Simulation summary

GFN1-xTB (tight binding) predicts that ordered Sn0.125Si0.875C [Pm] (+1.5% (001) biaxial strain) has an electron effective mass of 0.61 electron masses.
SCAN gives IrMo2 [Fm-3m] (at p = 3 GPa) a density of states within about 0.2 eV of the Fermi level of 0.798 states/eV per atom and a mean Fermi velocity of 4.178 10⁵ m/s.